Computed values

Be7HgS6Se2 [P3m1, no. 156] was studied in PBEsol+U, where its computed direct band gap equals 1.144 eV.
Within HSE06, Ag2SiO3 [P212121] (-0.8% uniaxial strain along [010]) is found to have a computed direct band gap of 2.011 eV.
ZnPb2S2Se [Cmc2_1, no. 36] (-1.5% biaxial (001) strain at constant perpendicular cell length) was studied in HSE06, where its computed direct band gap equals 2.155 eV.
K2TeO2F4 [I4/m, no. 87] was studied in HSE06, where its computed direct band gap equals 5.489 eV, its G_H equals 7.91 GPa, its aggregate Young's modulus Y (VRH) equals 20.49 GPa, its C11 equals 23.46 GPa, its C12 equals 10.56 GPa and its C13 equals 12.47 GPa.